Simulation summary

compound & space group & case & method & electron affinity [eV] \\
\hline
VRuAs & F-43m & (111) surface, ending in As over Ru, from the bulk band edges & HSE06 & 4.26 \\